DFT results

Ag4 Al1 In3 Sr2 (P-4m2), neutral Sr monovacancy (V_Sr), 30-atom supercell, referenced to the pure elements
functional: vdW-DF-cx
remark: doubtful: it includes the strain energy of another functional's geometry
defect formation enthalpy ΔHf: 3.46 eV

Au1 Ni1 Pd1 Zn1 (Pmmm)
functional: HISS
remark: doubtful: the cell isn't fully relaxed
V/N: 14.5 A^3/atom

Co4 Ir1 Ta1 (F-43m), neutral Ir monovacancy (V_Ir), cell size N_atoms = 24
functional: HISS
remark: doubtful: the run may have ended in a false, metastable or unconverged electronic or spin state
electronic DOS in a window of about ±0.4 eV centered on the Fermi energy: 0.334 states/eV per atom
spin polarization around the Fermi energy: -14.63 %
net spin magnetisation per cell: 29.28 Bohr magnetons

Al1 Ga2 Mn3 (Cmmm), (0 1 0) face, t_film = 11.4 Å
functional: r2SCAN
work function φ: 4.41 eV